Calculated properties

Within r²SCAN, Ca(O2)2 (P4/mmm) is found to have a ρ of 2.60 g/cm3 and an E_coh of 3.89 eV per atom.
FeVSb2O8 (P2) was studied in r2SCAN+U, where its ρ equals 6.08 g/cm3 and its formation energy ΔEcp relative to the most competing phases equals 30 meV per atom.
Within HSE06, La2SbO2 (I4/mmm) is found to have a ρ of 6.25 g/cm3 and a formation energy ΔEcp relative to the most competing phases of 27 meV per atom.
ZnBeO2 (Pmc21) was studied in PBE, where its ρ equals 4.72 g/cm3 and its E_coh equals 4.79 eV per atom.